Relaxed structures from a DFT study of these cases:
- bis(ethylcyclopentadienyl)ruthenium adsorbed on a full inhibitor layer of phenol (bound by phenol + OH* → C6H5O* + H2O; 4.1 per nm²) on amorphous SiO2 with 4.1 OH per nm²
- the reaction [C6H5O]* + Ru(EtCp)2 → EtCp* + [C6H5O]Ru(EtCp) (Ru(EtCp)2 = bis(ethylcyclopentadienyl)ruthenium) at a full inhibitor layer of phenol (bound by phenol + OH* → C6H5O* + H2O; 4.1 per nm²) on amorphous SiO2 with 4.1 OH per nm²
- bis(ethylcyclopentadienyl)ruthenium adsorbed on a full inhibitor layer of phenol (bound by phenol + OH* → C6H5O* + H2O; 4.1 per nm²), less one molecule per cell, on amorphous SiO2 with 4.1 OH per nm²
- the reaction [C6H5O]* + Ru(EtCp)2 → EtCp* + [C6H5O]Ru(EtCp) (Ru(EtCp)2 = bis(ethylcyclopentadienyl)ruthenium) at a full inhibitor layer of phenol (bound by phenol + OH* → C6H5O* + H2O; 4.1 per nm²), less one molecule per cell, on amorphous SiO2 with 4.1 OH per nm²
- the reaction O-H* + Ru(EtCp)2 → O-Ru(EtCp)* + EtCpH (Ru(EtCp)2 = bis(ethylcyclopentadienyl)ruthenium) at a full inhibitor layer of phenol (bound by phenol + OH* → C6H5O* + H2O; 4.1 per nm²), less one molecule per cell, on amorphous SiO2 with 4.1 OH per nm²

They can include metastable forms and reference structures, such as a clean host or a free molecule. Learned potentials proposed many of the starting structures, and made any amorphous part.

A slab (C44H50O60RuSi29), relaxed in r2SCAN+rVV10 with the first 34 atoms held:
184
Lattice="12.0481 0 0 -0.1842 12.0409 0 0 0 32.5" pbc="T T F"
H 6.495 8.504 6
H 1.397 2.37 6.221
H 5.891 4.253 6.189
H 11.44 11.547 6.236
O 0.269 11.591 6.618
O 0.771 2.226 6.933
O 8.161 3.645 7.092
H 10.633 4.226 7.212
Si 6.606 3.958 7.436
Si 6.571 8.685 7.449
Si 0.771 0.764 7.654
O 7.192 10.182 7.744
H 2.94 4.14 7.884
Si 9.444 3.98 8.027
O 5.941 2.668 8.148
O 7.549 7.546 8.092
O 5.076 8.57 8.086
O 2.237 0.405 8.21
O 6.488 5.182 8.481
O 9.145 0.083 8.704
O 11.695 0.874 8.784
O 9.067 5.368 8.81
O 3.884 10.753 8.875
O 9.703 2.679 8.951
Si 7.654 6.183 8.968
Si 7.948 10.878 9.001
Si 3.326 0.06 9.347
Si 10.2 1.178 9.301
Si 4.285 9.267 9.312
O 8.806 9.659 9.647
O 2.968 8.441 9.835
O 6.863 11.426 10.101
O 5.329 9.28 10.562
O 2.308 11.819 10.685
Si 3.008 4.303 9.33
O 3.009 5.897 9.47
O 4.471 1.164 9.662
Si 5.359 2.517 9.664
O 4.374 3.745 9.99
O 1.792 3.606 10.15
O 7.303 6.469 10.512
Si 2.85 7.025 10.585
O 6.529 2.634 10.797
O 10.343 1.103 10.905
Si 9.213 9.481 11.209
O 1.412 6.783 11.302
O 10.694 10.036 11.459
O 11.738 3.263 11.581
O 4.136 7.035 11.586
Si 1.307 3.321 11.67
O 9.029 7.967 11.714
Si 7.118 11.471 11.713
O 9.039 3.173 11.797
Si 10.453 2.356 11.936
Si 7.676 7.099 11.944
Si 4.975 8.401 11.923
O 7.948 0.858 12.037
Si 7.604 2.429 11.991
Si 2.023 0.304 12.132
O 8.197 10.358 12.094
O 1.999 1.941 12.214
O 0.328 11.858 12.333
O 6.419 7.977 12.512
O 1.708 4.574 12.651
Si 1.184 6.12 12.774
Si 11.448 10.623 12.759
O 5.9 11.284 12.771
O 3.985 9.257 12.87
O 7.995 5.948 13.015
O 2.769 11.622 13.244
O 0.293 9.374 13.259
O 10.716 1.813 13.427
O 11.727 6.097 13.395
O 7.063 2.739 13.495
O 1.933 7.204 13.737
O 10.416 11.241 13.863
H 5.998 4.711 13.98
Si 3.352 10.281 13.957
H 3.677 3.971 14.259
Si 1.142 8.507 14.334
Si 5.928 11.282 14.413
Si 10.259 0.676 14.477
Si 8.417 5.943 14.58
H 0.986 1.981 14.691
O 8.705 0.962 14.796
Si 7.344 1.838 14.825
C 5.385 5.156 14.751
O 9.675 6.952 14.805
O 8.924 4.461 14.947
C 4.072 4.735 14.918
Si 11.236 6.574 14.886
O 2.258 9.524 14.89
O 7.169 10.364 14.902
O 6.164 0.752 14.974
O 4.533 10.702 14.957
H 3.35 1.824 15.443
O 0.034 7.899 15.353
O 7.222 6.526 15.52
H 9.563 9.668 15.474
C 1.253 1.39 15.559
C 5.912 6.127 15.598
H 8.508 4.029 15.71
O 10.985 0.837 15.916
C 3.271 5.295 15.906
O 11.593 5.387 15.935
C 2.571 1.315 15.998
H 2.245 4.968 16.035
O 7.279 2.821 16.124
C 7.587 10.071 16.176
C 0.257 0.724 16.27
C 8.918 9.707 16.341
C 5.113 6.713 16.575
C 3.794 6.297 16.717
C 2.893 0.596 17.142
C 11.014 5.004 17.116
H 5.685 10.389 17.136
H 0.154 3.226 17.155
H 5.542 7.475 17.216
H 9.703 6.706 17.331
C 6.724 10.111 17.269
C 6.991 2.41 17.42
C 0.385 12.036 17.412
H 3.922 0.552 17.48
H 5.273 3.688 17.512
H 3.178 6.737 17.492
H 8.675 1.083 17.551
H 0.836 7.639 17.607
C 9.393 9.389 17.606
C 11.437 3.798 17.665
C 10.032 5.761 17.749
H 10.435 9.113 17.728
C 1.704 11.981 17.846
H 11.639 11.529 17.948
C 7.812 1.495 18.063
C 5.891 2.976 18.05
H 3.033 8.965 18.444
C 7.21 9.778 18.529
C 1.009 8.019 18.602
H 2.155 4.374 18.716
C 8.541 9.418 18.706
H 1.94 11.413 18.737
C 10.858 3.34 18.84
C 9.46 5.288 18.925
C 2.173 8.716 19.049
H 11.183 2.39 19.251
H 4.448 5.657 19.303
C 7.512 1.133 19.371
C 5.606 2.604 19.359
H 8.684 5.876 19.404
H 6.537 9.81 19.379
C 9.864 4.078 19.475
C 2.406 4.821 19.667
H 11.189 7.435 19.678
C 0.102 7.926 19.702
H 8.915 9.166 19.693
H 8.145 0.414 19.876
H 4.747 3.036 19.858
C 6.414 1.684 20.02
C 3.622 5.503 19.981
Ru 1.951 6.888 20.216
H 9.397 3.706 20.378
C 1.98 9.051 20.427
H 6.093 6.9 20.491
H 4.953 8.232 20.67
C 1.585 4.83 20.835
C 0.697 8.563 20.839
H 0.598 4.399 20.912
H 6.185 1.399 21.04
H 2.673 9.593 21.055
C 5.55 7.503 21.222
C 3.564 5.941 21.343
H 10.236 7.718 21.849
H 6.288 8.037 21.823
C 2.297 5.518 21.866
C 4.65 6.64 22.1
C 0.068 8.757 22.183
H 11.642 9.747 22.21
H 11.525 6.697 22.48
C 11.084 7.694 22.537
H 5.26 5.889 22.617
H 1.949 5.694 22.874
H 4.193 7.253 22.883
H 0.858 8.779 22.94
H 10.695 7.848 23.544

A slab (C44H50O60RuSi29), relaxed in r2SCAN+rVV10 with the first 34 atoms held:
184
Lattice="12.0481 0 0 -0.1842 12.0409 0 0 0 32.5" pbc="T T F"
H 6.495 8.504 6
H 1.397 2.37 6.221
H 5.891 4.253 6.189
H 11.44 11.547 6.236
O 0.269 11.591 6.618
O 0.771 2.226 6.933
O 8.161 3.645 7.092
H 10.633 4.226 7.212
Si 6.606 3.958 7.436
Si 6.571 8.685 7.449
Si 0.771 0.764 7.654
O 7.192 10.182 7.744
H 2.94 4.14 7.884
Si 9.444 3.98 8.027
O 5.941 2.668 8.148
O 7.549 7.546 8.092
O 5.076 8.57 8.086
O 2.237 0.405 8.21
O 6.488 5.182 8.481
O 9.145 0.083 8.704
O 11.695 0.874 8.784
O 9.067 5.368 8.81
O 3.884 10.753 8.875
O 9.703 2.679 8.951
Si 7.654 6.183 8.968
Si 7.948 10.878 9.001
Si 3.326 0.06 9.347
Si 10.2 1.178 9.301
Si 4.285 9.267 9.312
O 8.806 9.659 9.647
O 2.968 8.441 9.835
O 6.863 11.426 10.101
O 5.329 9.28 10.562
O 2.308 11.819 10.685
Si 3.01 4.301 9.329
O 3.004 5.895 9.472
O 4.47 1.165 9.661
Si 5.36 2.517 9.663
O 4.377 3.747 9.99
O 1.795 3.598 10.144
O 7.304 6.467 10.513
Si 2.844 7.025 10.585
O 6.532 2.628 10.791
O 10.347 1.11 10.905
Si 9.209 9.483 11.211
O 1.404 6.778 11.304
O 10.689 10.036 11.468
O 11.74 3.278 11.574
O 4.131 7.035 11.587
Si 1.31 3.319 11.665
O 9.026 7.968 11.718
Si 7.116 11.479 11.711
O 9.036 3.179 11.792
Si 10.454 2.371 11.929
Si 7.677 7.094 11.946
Si 4.975 8.398 11.923
O 7.952 0.863 12.048
Si 7.602 2.434 11.993
Si 2.023 0.301 12.135
O 8.187 10.358 12.093
O 1.992 1.937 12.213
O 0.333 11.845 12.346
O 6.418 7.965 12.514
O 1.732 4.57 12.642
Si 1.199 6.113 12.779
Si 11.431 10.628 12.773
O 5.885 11.298 12.753
O 3.99 9.256 12.873
O 8.007 5.939 13.011
O 2.774 11.622 13.245
O 0.249 9.372 13.307
O 10.723 1.835 13.421
O 7.049 2.762 13.486
O 11.765 6.049 13.451
O 1.943 7.219 13.721
O 10.384 11.27 13.849
H 5.905 4.783 13.987
Si 3.36 10.283 13.958
H 3.547 4.187 14.337
Si 1.143 8.505 14.344
Si 5.927 11.305 14.395
Si 10.254 0.708 14.474
Si 8.449 5.907 14.566
O 8.714 1.033 14.825
Si 7.333 1.882 14.834
H 0.975 2.221 14.82
C 5.345 5.247 14.788
O 9.706 6.909 14.816
O 8.925 4.394 14.875
Si 11.268 6.546 14.936
O 2.262 9.528 14.886
O 7.179 10.392 14.86
O 6.168 0.772 14.95
C 4.015 4.907 14.997
O 4.545 10.708 14.953
H 9.56 9.616 15.35
O 0.076 7.866 15.387
H 3.354 2.029 15.524
O 7.281 6.49 15.535
C 1.272 1.513 15.585
C 5.959 6.159 15.642
H 8.744 4.071 15.768
O 11.026 0.85 15.891
C 2.598 1.41 15.994
O 11.579 5.391 16.039
C 3.287 5.485 16.031
O 7.214 2.838 16.147
C 7.621 10.069 16.117
C 0.308 0.713 16.195
H 2.25 5.209 16.188
C 8.945 9.664 16.236
C 5.236 6.763 16.664
C 3.9 6.428 16.851
C 2.961 0.525 17.002
H 11.779 3.044 17.032
C 10.824 4.95 17.097
H 5.761 10.428 17.136
C 6.794 10.115 17.235
C 0.476 11.862 17.201
H 3.997 0.461 17.316
H 5.244 4.049 17.308
H 5.742 7.476 17.305
C 6.671 2.454 17.361
H 9.733 6.785 17.411
C 11.023 3.642 17.52
C 9.446 9.318 17.481
H 8.005 0.794 17.64
H 10.479 9.003 17.568
C 1.805 11.77 17.6
C 9.877 5.758 17.722
H 3.343 6.901 17.652
H 0.83 9.13 17.684
H 11.746 11.263 17.66
C 5.629 3.212 17.877
H 1.219 6.495 17.96
C 7.184 1.367 18.056
H 2.075 11.065 18.378
C 10.236 3.124 18.54
H 4.374 9.067 18.476
C 7.306 9.749 18.477
C 0.646 8.561 18.582
C 8.632 9.355 18.609
C 9.093 5.226 18.74
C 0.867 7.16 18.733
H 10.381 2.094 18.846
H 1.472 4.361 18.941
C 5.093 2.872 19.112
C 9.258 3.907 19.147
H 8.342 5.854 19.205
C 6.638 1.039 19.292
H 6.654 9.769 19.342
H 4.27 3.453 19.509
C 4.12 8.866 19.506
H 9.031 9.071 19.576
H 4.563 6.678 19.731
H 7.037 0.191 19.836
C 5.595 1.788 19.825
C 0.14 9.061 19.824
H 8.625 3.49 19.92
C 1.604 4.499 20.016
H -0.133 10.085 20.036
C 0.509 6.776 20.064
Ru 2.133 8.261 20.131
H 2.584 4.956 20.175
C 4.209 7.601 20.169
H 3.447 10.868 20.263
H 11.581 4.931 20.394
C 3.619 9.817 20.449
H 1.598 3.508 20.473
C 0.51 5.382 20.605
C 0.058 7.96 20.734
H 5.175 1.527 20.789
C 3.757 7.757 21.518
H 0.604 5.42 21.694
C 3.389 9.133 21.683
H 11.761 8.008 21.757
H 3.65 5.721 22.097
C 3.767 6.697 22.576
H 3.003 9.582 22.585
H 4.758 6.685 23.047
H 1.711 6.933 23.197
C 2.702 6.881 23.65
H 2.859 7.804 24.211
H 2.718 6.055 24.361

A slab (C30H32O60Si29), relaxed in r2SCAN+rVV10 with the first 34 atoms held:
151
Lattice="12.0481 0 0 -0.1842 12.0409 0 0 0 27.5" pbc="T T F"
H 6.495 8.504 6
H 1.397 2.37 6.221
H 5.891 4.253 6.189
H 11.44 11.547 6.235
O 0.269 11.591 6.618
O 0.771 2.226 6.933
O 8.161 3.645 7.092
H 10.633 4.226 7.212
Si 6.606 3.958 7.436
Si 6.571 8.685 7.449
Si 0.771 0.764 7.654
O 7.192 10.182 7.743
H 2.94 4.14 7.884
Si 9.444 3.98 8.027
O 5.941 2.668 8.148
O 7.549 7.546 8.092
O 5.076 8.57 8.086
O 2.237 0.405 8.21
O 6.488 5.182 8.481
O 9.145 0.083 8.704
O 11.695 0.874 8.784
O 9.067 5.368 8.81
O 3.884 10.753 8.875
O 9.703 2.679 8.951
Si 7.654 6.183 8.968
Si 7.948 10.878 9
Si 3.326 0.06 9.347
Si 10.2 1.178 9.301
Si 4.285 9.267 9.312
O 8.806 9.659 9.647
O 2.968 8.441 9.835
O 6.863 11.426 10.101
O 5.329 9.28 10.562
O 2.308 11.819 10.685
Si 3.007 4.3 9.329
O 3.004 5.895 9.47
O 4.47 1.165 9.662
Si 5.358 2.518 9.662
O 4.374 3.746 9.99
O 1.793 3.599 10.148
O 7.304 6.466 10.514
Si 2.849 7.025 10.583
O 6.532 2.636 10.789
O 10.345 1.107 10.905
Si 9.209 9.48 11.211
O 1.412 6.785 11.304
O 10.692 10.025 11.469
O 11.738 3.273 11.579
O 4.137 7.033 11.584
Si 1.307 3.318 11.669
O 9.022 7.966 11.721
Si 7.118 11.479 11.712
O 9.038 3.178 11.795
Si 10.452 2.364 11.932
Si 7.671 7.095 11.949
Si 4.974 8.4 11.922
O 7.947 0.866 12.04
Si 7.6 2.438 11.989
Si 2.019 0.298 12.134
O 8.194 10.362 12.093
O 1.987 1.934 12.216
O 0.329 11.84 12.342
O 6.415 7.973 12.515
O 1.723 4.572 12.646
Si 1.193 6.117 12.774
Si 11.439 10.614 12.774
O 5.894 11.294 12.761
O 3.985 9.255 12.87
O 7.979 5.942 13.023
O 2.768 11.618 13.244
O 0.268 9.362 13.295
O 10.721 1.817 13.419
O 11.74 6.083 13.401
O 7.046 2.761 13.484
O 1.94 7.198 13.74
O 10.399 11.246 13.863
H 5.805 4.831 14.029
Si 3.354 10.279 13.957
Si 1.142 8.495 14.351
Si 5.926 11.302 14.403
Si 10.251 0.687 14.469
H 3.45 4.266 14.473
Si 8.445 5.895 14.572
O 8.703 0.997 14.796
Si 7.337 1.867 14.818
H 0.97 2.145 14.793
O 9.692 6.916 14.807
O 8.971 4.398 14.867
C 5.299 5.254 14.888
Si 11.256 6.547 14.899
O 2.263 9.518 14.888
O 7.175 10.392 14.888
O 4.539 10.706 14.95
O 6.161 0.772 14.96
C 3.973 4.931 15.149
O 0.054 7.867 15.38
H 3.347 1.92 15.491
H 9.537 9.596 15.454
C 1.256 1.448 15.573
O 7.294 6.435 15.581
H 8.686 4.015 15.709
C 5.977 6.105 15.755
O 10.997 0.846 15.899
O 11.607 5.349 15.935
C 2.58 1.33 15.98
O 7.265 2.845 16.118
C 0.277 0.686 16.206
C 7.58 10.077 16.16
C 3.314 5.464 16.252
C 8.896 9.655 16.321
H 2.277 5.212 16.444
C 5.327 6.656 16.855
C 2.927 0.464 17.011
C 11.016 4.94 17.102
C 3.997 6.334 17.097
H 5.693 10.463 17.122
H 0.227 3.214 17.169
C 0.43 11.847 17.229
H 3.961 0.39 17.326
H 9.635 6.59 17.297
C 6.721 10.148 17.253
C 6.943 2.425 17.4
H 5.229 3.706 17.458
H 5.879 7.325 17.504
H 8.617 1.089 17.568
C 9.353 9.305 17.583
C 1.757 11.742 17.626
C 11.473 3.75 17.658
C 9.991 5.657 17.716
H 10.379 8.972 17.698
H 11.692 11.27 17.701
C 5.829 2.99 18.006
H 3.493 6.764 17.954
C 7.744 1.504 18.06
H 2.02 11.057 18.423
C 7.193 9.789 18.511
C 8.505 9.367 18.685
C 10.885 3.265 18.818
C 9.407 5.154 18.875
H 11.238 2.328 19.235
C 5.514 2.619 19.307
H 8.597 5.707 19.336
C 7.414 1.143 19.361
C 9.846 3.959 19.429
H 6.522 9.847 19.361
H 8.865 9.087 19.668
H 4.644 3.051 19.785
H 8.034 0.423 19.881
C 6.304 1.697 19.987
H 9.374 3.565 20.32
H 6.056 1.414 21.003
